[binary-encounter-Bethe (BEB) theory on Hartree-Fock orbitals with an ωB97M-V threshold] gaseous RhFCl2, name: dichlorofluororhodium (remark: not checked against measurements; Hartree-Fock's electronic state may differ from DFT's): total electron impact ionisation cross-section at 12 eV = 0.130 Å², total electron impact ionisation cross-section at 15 eV = 0.948 Å², total electron impact ionisation cross-section at 20 eV = 3.14 Å², total electron impact ionisation cross-section at 30 eV = 6.60 Å², total electron impact ionisation cross-section at 50 eV = 9.76 Å², total electron impact ionisation cross-section at 70 eV = 10.7 Å²
[rev-vdW-DF2] Si-terminated TiSi(210) (lattice parameters b < c < a) covered with atomic oxygen, lateral cell area: 0.97 nm² (remark: not checked against measurements; the surface itself rearranges; at best metastable in rev-vdW-DF2; lies above a mixture of thinner and denser layers in rev-vdW-DF2; may be far too high, as forms that rebuild the surface were set aside): E_form per adsorbate (mean, 17.4 nm⁻², O2(g) reference) = -3.72 eV
[DFT-r2SCAN] a-InGaZnO4, O atom (of a hydroxyl; neighbours Ga at 2.00 Å (which has 5 O), In at 2.28 Å (5 O); H at 0.982 Å; 0.98 Å from the defect) at interstitial H (charge +1; as a hydroxyl; nearest metals Ga at 2.4 Å, In at 2.6 Å, Ga at 2.8 Å, Ga at 2.9 Å and Zn at 3.0 Å) (remark: not checked against measurements; a learned potential made the glass; includes a lasting rearrangement of the glass; without the cell's charged background, about 0.2 eV higher per unit of positive charge; with the core hole its sign may differ): initial-state O 1s binding energy relative to the average for oxygen in the defect-free film = 0.13 eV, O 1s binding energy shift without final-state effects, relative to the same atom in the absence of the defect = 0.80 eV
[DFT-PBEsol] a 6-atom Al cluster on Ru(0001), with a full layer of H in fcc hollows, lowest form found, unreacted with the surface (remark: the same calculation in r2SCAN+rVV10 missed its lab check; a larger cell may hold a lower, longer shape; rests on an intact structure that is metastable against reacting with the surface): Eb = [n E_adatom/slab − E_cluster/slab − (n − 1) E_slab]/n = 0.58 eV, binding energy of one atom to the rest of the adsorbed cluster, relative to an isolated adatom (positive if bound) = 0.76 eV, E_f/atom, referenced to the bulk metal = 0.13 eV, binding energy per atom relative to free atoms (positive = bound) = 3.68 eV, dissociation energy into adsorbed 3-atom and 3-atom clusters = 0.50 eV
[DFT-r2SCAN] aluminum nitride (AlN) (#186), ordered substitutional alloy with Zn occupying 1/8 of the Al sites, WZ structure, P3m1 Al7ZnN8 cell, charge state q = 0, (10-10)[-12-10] shear loading, other σij = 0: net magnetisation per cell of 16 atoms at 17.5% shear deformation = 0.87 Bohr magnetons, net magnetisation per cell of 16 atoms at 21% shear deformation = 0.66 Bohr magnetons, net magnetisation per cell of 16 atoms at 23.3% shear deformation = 0.51 Bohr magnetons, net magnetisation per cell of 16 atoms at 24.5% shear deformation = 0.44 Bohr magnetons, net magnetisation per cell of 16 atoms at 26.2% shear deformation = 0.40 Bohr magnetons, net magnetisation per cell of 16 atoms at 28% shear deformation = 0.38 Bohr magnetons
[DFT-HSE06] monoclinic ZrO2 (#14), (C_O + H_i) complex, most favourable atomic arrangement for each defect charge (remark: not checked against measurements): relaxation volume ΔV_rel of the +1 charge state, Fermi energy at the valence band edge = 2.4 Å³, relaxation volume ΔV_rel of the +1 charge state, Fermi energy at the conduction band edge = 1.9 Å³, gradient of formation energy against tensile biaxial strain, (001) plane, charge +1, p-type limit (EF at VBM) = -96 meV/%, strain coefficient of the formation energy for uniaxial stress along [100], tension positive, charge state q = +1, EF = VBM = 0 meV/%
[r2SCAN-D4//PBE0-D3(BJ)] gas-phase reaction TaF3 → TaF2 + F (remark: a ground state's spin is unsure): bond dissociation enthalpy at 298 K = 618.6 kJ/mol
[HSE06 on r2SCAN geometries] amorphous phase of In-Ga-Zn-O with 4:1:1 cation stoichiometry, H atom (of a hydroxyl; nearest O at 0.992 and 1.80 Å; its O has Zn at 2.02 Å (which has 4 O), In at 2.25 Å (5 O), In at 2.40 Å (5 O)) at interstitial H (charge +1; as a hydroxyl; nearest metals Zn at 2.5 Å, In at 2.6 Å, Ga at 2.6 Å, In at 2.7 Å and In at 3.0 Å) (remark: such values missed their lab check, which had only other elements; a learned potential made the glass): ²H quadrupole coupling C_Q (eQV_zz/h) = 0.217 MHz, quadrupolar asymmetry = 0.03
[DFT-HSE06] diamond cubic Si (#227), (C_Si + Zn_Si) complex, charge -1, spin 1/2, about Cs symmetry, nucleus: Zn with 1 C at 2.12 Å and 3 Si at 2.42 to 2.53 Å, part of the defect, 2.51 Å from the atom with the most spin: ⁶⁷Zn quadrupolar coupling constant CQ = 29.8 MHz, η_EFG = 0.53, atomic spin population (Voronoi partitioning) = 0.120 electrons, atomic s spin population ρs (PAW sphere) = -0.003 electrons, site-projected net spin of p character (PAW sphere) = 0.048 electrons, d contribution to the site's PAW-sphere spin magnetisation = 0.011 electrons
[r2SCAN+rVV10] a-WO3 surface (4.1 OH nm⁻²) representing the native oxide of tungsten, bis(ethylcyclopentadienyl)ruthenium adsorbed on a full inhibitor layer of (dimethylamino)trimethylsilane (bound by SiMe3(NMe2) + H* → SiC3H9* + C2H7N; 2.7 per nm²), less one molecule per cell,, slab cell with a surface area of 1.46 nm² (remark: one patch of a glass that a learned potential made): shortest H(molecule)–H(inhibitor) distance = 2.16 Å, z(Ru, precursor) − z(top heavy atom, undisturbed layer) = 1.6 Å, Bader net charge of the adsorbate = 0.02 e
[rev-vdW-DF2] CHCHCHCHCCHC adsorbed on the Rh(111) surface (remark: this method missed its lab check): formation energy w.r.t. CH4(g) + H2(g) = 6.32 eV
[optB88-vdW//rev-vdW-DF2] reaction Mo((CH3)3CN)2(N(CH3)2)2* + O* → Mo((CH3)3CN)2(CH3NCH2)(N(CH3)2)* + OH* on Mo(110) precovered with 9.1 O per nm², lateral cell area: 1.75 nm² (remark: the same calculation in rev-vdW-DF2 missed its lab check on clean surfaces' barriers; the layer rearranges into a higher form than its reference, and a lower one may exist): Ea relative to separately adsorbed reactants = 1.43 eV
[ωB97M-V//ωB97X-D3(BJ)] gaseous GaMe(SH), name: methyl(sulfanyl)gallium: weight of Ga-centered 4p orbitals in the vertical-ionization hole orbital = 32 %, weight of Ga-centered 4s orbitals in the vertical-ionization hole orbital = 28 %, weight of S-centered 3p orbitals in the vertical-ionization hole orbital = 16 %, weight of C-centered 2p orbitals in the vertical-ionization hole orbital = 12 %, portion of the vertically ionised orbital falling outside the shells occupied in the free atoms = 7 %, root-mean-square radius of the orbital emptied on vertical ionisation = 1.9 Å
[DFT-r2SCAN] amorphous phase of In-Ga-Zn-O with 2:1:3 cation stoichiometry, Zn atom (with a share of the trapped electrons; neighbours O at 1.96, 2.01 and 2.07 Å; nearest metal In at 2.59 Å; 3.77 Å from the defect) at an O vacancy holding one H (charge -1; as H on metal; the missing O was bonded to 2 In and 2 Zn; nearest metals Zn at 1.9 Å, In at 1.9 Å, Zn at 2.3 Å, In at 2.6 Å and Zn at 3.7 Å) (remark: a learned potential made the glass; it may ionize in a larger cell; metals trap two of the electrons, and in HSE06 such forms are almost never as stable as charge +1): additional s electron count in the atom's sphere compared with its defect-free value = 0.07
[BEEF-vdW on rev-vdW-DF2 geometries] clean Cu2O(111), ordered monolayer of the alcohol C8H18O (R-OH → RO* + H*, R = octyl, H* on a surface anion), surface density 4.84 molecules per nm², 3 in each cell (remark: not checked against measurements; a non-stoichiometric surface may be more stable; not every molecule is bonded to the surface; protons moved, so the layer isn't quite the equation's product; includes a rearrangement of the surface): energy change per molecule on reaction of the gas with the uncoated surface (negative if energy is released) = -1.29 eV
[PBEsol on HSE06 geometries] alpha-quartz SiO2, (H_i + O_i) complex, charge 0, spin 1/2, about C1 symmetry, nucleus: Si with 4 O at 1.59 to 1.63 Å, 3.14 Å from the atom with the most spin: atomic spin population (Voronoi partitioning) = 0.002 electrons
[r2SCAN-D4//PBE0-D3(BJ)] the gas-phase reaction CoCp(CO)(PH3) → CoCp(PH3) + CO (remark: this method missed its lab check): bond dissociation enthalpy at 298 K = 195.3 kJ/mol
[optB88-vdW//r2SCAN+rVV10] pristine TiN(100), reaction Ru(chd)(CO)3 → Ru(chd)(CO)2* + CO* (Ru(chd)(CO)3 = tricarbonyl(1,3-cyclohexadiene)ruthenium) at a full inhibitor layer of pyridine (bound by pyridine → C5H4N* + ½ H2; 4.5 per nm²), slab cell with a surface area of 1.78 nm² (remark: not checked against measurements; a higher saddle may lie on the way; from a constrained structure, not a true saddle; its electronic state is in doubt): surface reaction barrier starting from the adsorbed state = 2.17 eV
[DFT-PBEsol] Pt vacancy in a stack of monoclinic HfO2(010) between Pt(111) electrodes, electrode surface layer at interface 1, local coordination 1×O + 9×Pt, areal concentration 9.4×10¹³ cm⁻² (remark: one site in one model; not checked against measurements): formation energy at the electrode's Fermi level (against fcc Pt) = 1.37 eV
[r2SCAN+rVV10] N2 on clean Co(0001), not dissociated, surface concentration 1.19E14 cm-2: surface deformation energy = 0.13 eV, adsorbate deformation energy = 0.02 eV, interaction energy of the strained adsorbate and surface in the distortion/interaction analysis = -0.74 eV, change in nonlocal dispersion energy on adsorption = -0.14 eV, ΔZPE of adsorption = 0.05 eV, maximum adsorbate vibrational wavenumber (harmonic approximation) = 2203 cm^-1
[r2SCAN+rVV10] freestanding Ga2O3 membrane with (100) faces and 3 cation layers, taken from the β polymorph (C2/m), orientation given in the axes of a 12.2 × 3.0 × 5.8 Å cell, both faces clean (remark: not checked against measurements; the k-mesh can miss a band edge): ionization energy of the surface with the higher vacuum level = 8.23 eV, ionisation potential referenced to the lower of the two faces' vacuum levels = 6.18 eV, χ (face with higher E_vac) = 6.37 eV, electron affinity of the surface with the lower vacuum level = 4.32 eV, calculated Eg (counting any surface states) = 1.86 eV
[optB88-vdW//rev-vdW-DF2] CCCC adsorbed on the Co/Si termination of CoSi(100) (remark: the same calculation in rev-vdW-DF2 missed its lab check): formation energy w.r.t. CH4(g) + H2(g) = 7.99 eV
[r2SCAN+rVV10] anatase TiO2:Sc,Ta (4 Sc and 4 Ta at Ti sites, 8-formula-unit cell), most stable ordering identified (P2/c), optimized at zero stress, undistorted anatase axes labeled so that a ≤ b (remark: not checked against measurements): lattice parameter a = 3.925 Å, b-axis lattice constant = 3.925 Å, lattice parameter c = 10.184 Å, volume per f.u. = 39.21 Å³, maximum absolute deviation of the lattice angles α, β, γ from 90° = 0.6 °
[ωB97X-D3(BJ)] gaseous Ru(NH3)⁺, quartet, cation of: ammineruthenium: charge on the Ru atom from Hirshfeld population analysis (HPA) = 0.66 e, Hirshfeld ligand charge q(NH₃) = 0.34 e, Hirshfeld atomic spin population of ruthenium = 2.95, Hirshfeld spin population on the NH3 ligand = 0.05